According to r²SCAN+U+rVV10, KNaFeCl4 (P21) has a largest sphere-integrated spin magnetisation of 3.49 Bohr magnetons, an average spin splitting within 1 eV below the valence band maximum of 0.003 eV, an avg. spin splitting (CBM to CBM + 1 eV) of 0.005 eV and a ΔE (lowest non-altermagnetic order minus lowest altermagnetic order) of -0.1 meV per magnetic atom. According to r²SCAN+rVV10, RbMnScSe3 (Cmcm) has a largest sphere-integrated spin magnetisation of 4.04 Bohr magnetons. According to r²SCAN, Ti2Pd3Al (Cmmm) has a largest sphere-integrated spin magnetisation of 0.86 Bohr magnetons. According to r²SCAN+rVV10, Rb3Sc3NpS8 (R-3m) has a largest sphere-integrated spin magnetisation of 2.91 Bohr magnetons. At the r²SCAN level, AuCu3-type UIn3 shows a largest sphere-integrated spin magnetisation of 2.56 Bohr magnetons. Measurements on it find an ordered moment of 1 μB (AuCu3 type, for U, neutron diffraction or Mössbauer). At the r²SCAN level, CoAl2Cr3S8 (R3m) shows a largest sphere-integrated spin magnetisation of 2.77 Bohr magnetons. At the r²SCAN level, CaLa2Al (P4/mmm) shows a largest sphere-integrated spin magnetisation of 0.15 Bohr magnetons. At the r²SCAN level, Ti2IrAu (P4/mmm) shows a largest sphere-integrated spin magnetisation of 0.54 Bohr magnetons. At the r²SCAN level, K3Cm(AsO4)2 (P21/m) shows a largest sphere-integrated spin magnetisation of 6.40 Bohr magnetons. At the r²SCAN+rVV10 level, NaFeS2 (C2/m) shows a largest sphere-integrated spin magnetisation of 3.18 Bohr magnetons. At the r²SCAN level, Ti4TaPd3 (Pmmm) shows a largest sphere-integrated spin magnetisation of 0.69 Bohr magnetons. According to r²SCAN, NiIr (C2/m) has a largest sphere-integrated spin magnetisation of 0.60 Bohr magnetons.